DFT results

DFT-PBEsol predicts that V3TaN (vanadium tantalum nitride) (space group Pm-3m) has a near-Fermi-level density of states (DOS, window half-width ≈ 0.2 eV) of 1.059 states/eV per atom, an isotropically averaged Drude plasma energy of 4.933 eV and a direction-averaged ρλ of 7.453 10⁻¹⁶ Ω m².
vdW-DF-C09 predicts that intermetallic Ni2Pt2Al (space group C2/m) has a near-Fermi-level density of states (DOS, window half-width ≈ 0.2 eV) of 1.141 states/eV per atom.
vdW-DF2 predicts that Zr2CuH2 (zirconium copper hydride) (space group I4/mmm) has a near-Fermi-level density of states (DOS, window half-width ≈ 0.2 eV) of 0.759 states/eV per atom.
hybrid DFT (HSE06) gives MgAgSe2O6 (space group C2/m) (uniaxial strain ε = +2.4% along [100]) a near-Fermi-level density of states (DOS, window half-width ≈ 0.2 eV) of 0.161 states/eV per atom, a strain energy per atom of 0.754 meV per atom and a uniaxial stress (tension positive) of 0.686 GPa.
AM05 predicts that intermetallic MoPd3 (space group R-3m) has a near-Fermi-level density of states (DOS, window half-width ≈ 0.2 eV) of 1.029 states/eV per atom and a mean carrier speed at the Fermi energy of 3.886 10⁵ m/s.
DFT (LDA) predicts that Ga3AlNAs3 (space group Pmm2) has a near-Fermi-level density of states (DOS, window half-width ≈ 0.2 eV) of 0.037 states/eV per atom.
hybrid DFT (HSE06) gives intermetallic CdMg2Cu2 (space group I4/mmm) (remark: doubtful) a near-Fermi-level density of states (DOS, window half-width ≈ 0.2 eV) of 0.328 states/eV per atom.
DFT-PBEsol gives LaRuCoAs2 (lanthanum ruthenium cobalt arsenide) (space group I-4m2) (in the unit cell of SrRuCoAs2) a near-Fermi-level density of states (DOS, window half-width ≈ 0.2 eV) of 0.531 states/eV per atom, an isotropically averaged Drude plasma energy of 3.505 eV, an in-plane Drude plasma frequency of 3.179 eV, an ω_p ∥ c of 4.080 eV, a direction-averaged ρλ of 18.10 10⁻¹⁶ Ω m² and a resistivity–mean free path product in the basal plane of 22.84 10⁻¹⁶ Ω m².
mBEEF gives Ga2PSb (space group P3m1) (-0.5% uniaxial strain along [1-100]) a near-Fermi-level density of states (DOS, window half-width ≈ 0.2 eV) of 0.025 states/eV per atom.
r²SCAN+D3(BJ)-ATM+SOC predicts that intermetallic Cu3Zn2Al (space group Cmmm) has a near-Fermi-level density of states (DOS, window half-width ≈ 0.2 eV) of 0.190 states/eV per atom.
hybrid DFT (HSE06) gives Zr2Ge (zirconium germanide) (space group P4/nmm) a near-Fermi-level density of states (DOS, window half-width ≈ 0.2 eV) of 0.527 states/eV per atom, a G_Hill of 60.45 GPa, a Young's modulus (Voigt–Reuss–Hill average) of 155.6 GPa, an elastic stiffness c11 of 162.3 GPa, an elastic stiffness c12 of 104.0 GPa and an elastic stiffness c13 of 73.09 GPa.
optB88-vdW predicts that HfV2N (hafnium vanadium nitride) (space group P4/nmm) has a near-Fermi-level density of states (DOS, window half-width ≈ 0.2 eV) of 0.878 states/eV per atom.
rev-vdW-DF2 predicts that TaRu3 (space group I4/mmm) has a near-Fermi-level density of states (DOS, window half-width ≈ 0.2 eV) of 1.026 states/eV per atom and a mean carrier speed at the Fermi energy of 4.518 10⁵ m/s.
optB88-vdW gives intermetallic AuAg4 (space group Immm) a near-Fermi-level density of states (DOS, window half-width ≈ 0.2 eV) of 0.253 states/eV per atom.
DFT (r2SCAN) predicts that intermetallic Zr3Pb (space group P63/mmc) (in the unit cell of Zr3Ga) has a near-Fermi-level density of states (DOS, window half-width ≈ 0.2 eV) of 0.736 states/eV per atom.
vdW-DF-cx gives copper(I) antimonide (Cu3Sb) (space group I4/mmm) (in the unit cell of Ni3Sb) a near-Fermi-level density of states (DOS, window half-width ≈ 0.2 eV) of 0.347 states/eV per atom and a mean carrier speed at the Fermi energy of 8.529 10⁵ m/s.
DFT (r2SCAN) gives Ti4ZnCoN2 (titanium zinc cobalt nitride) (space group Amm2) (biaxially strained by +2.4% in the (010) plane) a near-Fermi-level density of states (DOS, window half-width ≈ 0.2 eV) of 0.600 states/eV per atom, a strain energy per atom of 17.34 meV per atom and a mean in-plane stress σ_∥ (positive = tensile) of 9.216 GPa.
HSEsol predicts that intermetallic LaAg2Al2 (space group I4/mmm) (at 3 GPa) has a near-Fermi-level density of states (DOS, window half-width ≈ 0.2 eV) of 0.438 states/eV per atom.
vdW-DF3-opt1 gives intermetallic Ca2La4CoNi3 (space group Cm) (biaxially strained by -2% in the (001) plane) a near-Fermi-level density of states (DOS, window half-width ≈ 0.2 eV) of 0.890 states/eV per atom.
rev-vdW-DF2 predicts that intermetallic Mo2Rh (space group Fd-3m) has a near-Fermi-level density of states (DOS, window half-width ≈ 0.2 eV) of 0.692 states/eV per atom.
DFT (LDA) predicts that TiNbZn2 (space group P4/mmm) has a near-Fermi-level density of states (DOS, window half-width ≈ 0.2 eV) of 0.727 states/eV per atom and a mean carrier speed at the Fermi energy of 3.808 10⁵ m/s.
hybrid DFT (HSE06) gives intermetallic Zr3Cu2 (space group I4/mmm) a near-Fermi-level density of states (DOS, window half-width ≈ 0.2 eV) of 0.648 states/eV per atom.
MS-PBEl predicts that Sr2AuO4 (strontium gold oxide) (space group I4/mmm) (in the unit cell of Sr2CuO4) has a near-Fermi-level density of states (DOS, window half-width ≈ 0.2 eV) of 0.082 states/eV per atom.
DFT (LDA) gives intermetallic TiTaMo2 (space group F-43m) a near-Fermi-level density of states (DOS, window half-width ≈ 0.2 eV) of 1.109 states/eV per atom and a mean carrier speed at the Fermi energy of 5.202 10⁵ m/s.